formula	symmetry	theory	result
Ca(SCN)2·2H2O	Pnma	r2SCAN+rVV10	m*_DOS (electrons) 3.6 m_e; NC (300 K) 1.7e+20 cm^-3; energy separation to the next conduction band 0.00 eV; mh 2.2 m_e; density of states effective mass of holes 6.5 m_e; effective valence band density of states (300 K) 4.1e+20 cm^-3
K2Y4Cu4S9	C2/m	r²SCAN	m*_DOS (electrons) 1.3 m_e; NC (300 K) 3.5e+19 cm^-3; energy separation to the next conduction band 0.70 eV; mh 1.2 m_e; density of states effective mass of holes 1.4 m_e; effective valence band density of states (300 K) 4e+19 cm^-3
fcc Kr	-	r2SCAN+rVV10	m*_DOS (electrons) 0.45 m_e; NC (300 K) 7.6e+18 cm^-3; mh 3.7 m_e; density of states effective mass of holes 11 m_e; effective valence band density of states (300 K) 9.5e+20 cm^-3; energy spacing of the two uppermost valence bands 0.00 eV
TlAsF4	C2	r²SCAN	m*_DOS (electrons) 1.4 m_e; NC (300 K) 4.1e+19 cm^-3; energy separation to the next conduction band 0.29 eV; mh 3.1 m_e; density of states effective mass of holes 8.3 m_e; effective valence band density of states (300 K) 6e+20 cm^-3
trigonal BaHgNpBr6	P312	r2SCAN+rVV10	m*_DOS (electrons) 8.4 m_e; NC (300 K) 6.1e+20 cm^-3; energy separation to the next conduction band of the same spin 0.00 eV; exchange splitting between the conduction band minima of the two spin channels 0.68 eV; mh 1.5 m_e; density of states effective mass of holes 0.89 m_e
cubic LiScPdGe	F-43m	r²SCAN	m*_DOS (electrons) 3.1 m_e; NC (300 K) 1.4e+20 cm^-3; energy separation to the next conduction band 1.01 eV; mh 0.35 m_e; density of states effective mass of holes 2.0 m_e; effective valence band density of states (300 K) 7e+19 cm^-3
tetragonal Cd2UF8	I-42m	r2SCAN+U	m*_DOS (electrons) 12 m_e; NC (300 K) 1.1e+21 cm^-3; energy separation to the next conduction band of the same spin 0.00 eV; exchange splitting between the conduction band minima of the two spin channels 0.50 eV; mh 37 m_e; density of states effective mass of holes 11 m_e
hexagonal NaSrP	P-62m	r2SCAN+rVV10	m*_DOS (electrons) 0.45 m_e; NC (300 K) 7.5e+18 cm^-3; energy separation to the next conduction band 0.16 eV; mh 0.52 m_e; density of states effective mass of holes 0.75 m_e; effective valence band density of states (300 K) 1.6e+19 cm^-3
rhombohedral AuCrSe2	R-3m	r²SCAN	m*_DOS (electrons) 2.2 m_e; NC (300 K) 8.4e+19 cm^-3; energy separation to the next conduction band of the same spin 0.67 eV; mh 0.55 m_e; density of states effective mass of holes 0.89 m_e; effective valence band density of states (300 K) 2.1e+19 cm^-3
trigonal TlScGeI6	P312	r2SCAN+rVV10	m*_DOS (electrons) 9.7 m_e; NC (300 K) 7.6e+20 cm^-3; energy separation to the next conduction band 0.00 eV; mh 2.1 m_e; density of states effective mass of holes 2.3 m_e; effective valence band density of states (300 K) 9e+19 cm^-3
cubic CaCu3Cr2Sb2O12	Pn-3	r2SCAN+U	m*_DOS (electrons) 8.6 m_e; NC (300 K) 6.3e+20 cm^-3; energy separation to the next conduction band of the same spin 0.00 eV; exchange splitting between the conduction band minima of the two spin channels 1.34 eV; mh 2.4 m_e; density of states effective mass of holes 2.9 m_e
monoclinic Al10Si2O19	Pm	r²SCAN	m*_DOS (electrons) 0.79 m_e; NC (300 K) 1.8e+19 cm^-3; energy separation to the next conduction band 1.02 eV; mh 4.8 m_e; density of states effective mass of holes 6.5 m_e; effective valence band density of states (300 K) 4.2e+20 cm^-3